crystal & space group & functional & remark & result & experimental value \\
\hline
Sc2Se3 & R-3c & DFT-r2SCAN & - & a-axis lattice constant 6.743 angstrom; lattice constant c 18.50 angstrom; density 4.470 g cm⁻³; mean nearest-neighbour distance 2.681 angstrom & Sc2Se3 (Sc2S3 type, orthorhombic, Fddd): density 4.55 g/cm³ (298 K) \\
W2TaMo3 & P2/m & DFT-PBEsol & without LO-TO splitting & highest-frequency Γ mode without LO–TO splitting 248 1/cm & - \\